## Sn2BaIF5 (Pmma), CB electrons
HSE06 + SOC results
highest power factor normalised by the relaxation time at 300 K: 16 ×10¹⁰ W/(m K² s)
highest power factor normalised by the relaxation time at 600 K: 38 ×10¹⁰ W/(m K² s)
highest power factor normalised by the relaxation time at 900 K: 58 ×10¹⁰ W/(m K² s)